{"formula": "bare W(110) surface", "case": "reaction WF6 → WF5* + F*, 1.13 nm² cell", "xc": "rev-vdW-DF2//r2SCAN+rVV10", "remark": "r2SCAN+rVV10 missed its lab check on barriers", "transition-state energy relative to the separated reactants [eV]": -1.57}
{"formula": "bare Ru(0001) surface", "case": "reaction RuO4 → RuO4* (between the inhibitors) at a full inhibitor layer of 1-hexyne (bound by BuCCH → C6H9* + ½ H2; 6.3 per nm²), less one molecule per cell,, 1.57 nm² cell", "xc": "rev-vdW-DF2//r2SCAN+rVV10", "remark": "not checked against measurements; the top may be a constrained point on the way into the layer", "transition-state energy relative to the separated reactants [eV]": -0.36}
{"formula": "bare TiN(100)", "case": "reaction RuCpEt(CO)2 → Ru(C5H5)(CO)2* + Et* (RuCpEt(CO)2 = dicarbonyl(cyclopentadienyl)(ethyl)ruthenium) at a full inhibitor layer of acetylacetone (enol) (bound by Hacac → C5H7O2* + ½ H2; 3.4 per nm²), 1.78 nm² cell", "xc": "optB88-vdW//r2SCAN+rVV10", "remark": "not checked against measurements; from a constrained structure, not a true saddle", "transition-state energy relative to the separated reactants [eV]": 4.42, "inhibitor-induced shift in transition-state energy (inhibited minus uninhibited surface, each at its best site) [eV]": 4.71}
{"formula": "amorphous SiO2 with 4.1 OH per nm²", "case": "reaction O-H* + MoCl5 → O-MoCl4* + HCl at a full inhibitor layer of phenol (bound by phenol + OH* → C6H5O* + H2O; 4.1 per nm²), less one molecule per cell,, 1.45 nm² cell", "xc": "r2SCAN+rVV10", "remark": "not checked against measurements; one patch of a glass that a learned potential made; the slab has a lower form", "transition-state energy relative to the separated reactants [eV]": 1.58, "surface reaction barrier starting from the adsorbed state [eV]": 2.31, "inhibitor-induced shift in transition-state energy (inhibited minus uninhibited surface, each at its best site) [eV]": 1.99, "ΔE, separated reactants → adsorbed products [eV]": 1.25, "reaction energy from the separated reactants to the separated products [eV]": 1.05}